* O vacancy with added F near the interface of nitrided SiO2 on the polar faces of 4H-SiC, interface 1, 4H-SiC(0001) (Si face) against nitrided a-SiO2, site 0.9 Å into the SiO2: HISS (remark: one site in one model; shallow levels aren't counted) stable charge with the Fermi level at the VBM of 4H-SiC 1 e, stable charge with the Fermi level at the CBM of 4H-SiC -1 e